DFT results

| compound | space group | system | theory | surface energy γ [J/m²] |
|---|---|---|---|---|
| MoRu | P-6m2 | (11-20) surface, 12.3 Å film | DFT (PBEsol) | 2.96 |